Calculated properties

Calculations on cubic NiRu [Pm-3m] with mBEEF yield an enthalpy of formation of 0.29 eV atom⁻¹. With PET-OMat-S (machine-learned potential), we obtain for orthorhombic WCrFe [Imma] an enthalpy of formation of 0.01 eV atom⁻¹. Measurements on MoS2 (P63/mmc) find a formation enthalpy of -65.8 kcal/mol (298 K, crystalline, fluorine bomb calorimetry). Calculations on monoclinic MoS2 [C2/m] with rVV10 yield an enthalpy of formation of -0.81 eV atom⁻¹. Calculations on Cs2CuAuCl6 [I4/mmm] with HSE06 yield an enthalpy of formation of -1.19 eV atom⁻¹. With GGA-PBEsol, we obtain for orthorhombic Cu2CdTiSe2Te2 [Fmm2] an enthalpy of formation of -0.38 eV atom⁻¹. With WC, we obtain for tetragonal Co5Ir [P4/mmm] (remark: doubtful: it includes the strain energy of another functional's geometry) an enthalpy of formation of 0.07 eV atom⁻¹. Calculations on cubic ZrFe2Sn [Fm-3m] with HSE06 (remark: doubtful: it includes the strain energy of another functional's geometry) yield an enthalpy of formation of 0.17 eV atom⁻¹. With r²SCAN, we obtain for Ge4SiC3 [P-6m2] (remark: doubtful: it includes the strain energy of another functional's geometry) an enthalpy of formation of 1.25 eV atom⁻¹.